Computed values

formula	case	method	remark	Bader charge of the attacked Sn [e]	Bader charge of the leaving O [e]	Bader charge of the molecule's attacking H [e]	Bader charge of the transferred H [e]
a-ZnSnO3	reaction Sn-O + H2 → Sn-H + H-O of one molecule with one Sn-O bond, at one 1.96 Å bond picked for a low transition state, with the attacked Sn bonded to 5 O, and the leaving O to 2 Zn and 1 Sn at angles of 104° and 124° to the bond, at the transition state	r²SCAN+rVV10	a learned potential made the glass; reducing the cations instead may be far more favourable; the attacked bond doesn't fully break; a higher saddle may lie on the way	2.47	-1.20	-0.37	0.44